ScHf3Ge4 (Pm) by r²SCAN (remark: metallic, and in good metals electrons carry most of the heat) → ratio of bulk to shear moduli (K/G) 2.04, longitudinal speed of sound 4.58 km s⁻¹, transverse sound velocity 2.49 km s⁻¹, average speed of sound 2.78 km s⁻¹, Debye temperature 314 K, minimum lattice thermal conductivity 0.77 W m⁻¹ K⁻¹
CaLa2Co (R-3m) by r²SCAN → calcium 3d density of states at the Fermi energy per eV per calcium atom 0.68, lanthanum 5d density of states at the Fermi energy per eV per lanthanum atom 0.89, lanthanum 4f density of states at the Fermi energy per eV per lanthanum atom 0.073, cobalt 3d density of states at the Fermi energy per eV per cobalt atom 0.26
ScAmSe3 (Cmcm) by r²SCAN → saturation magnetic polarisation J_s 0.57 T, DOS spin polarization at E_F 95 %
La2Co2SnSi (P4mm) by r²SCAN → lanthanum 5d density of states at the Fermi energy per eV per lanthanum atom 0.49, lanthanum 4f density of states at the Fermi energy per eV per lanthanum atom 0.075, cobalt 3d density of states at the Fermi energy per eV per cobalt atom 0.67, tin 5s density of states at the Fermi energy per eV per tin atom 0.009, tin 5p density of states at the Fermi energy per eV per tin atom 0.27, silicon 3p density of states at the Fermi energy per eV per silicon atom 0.32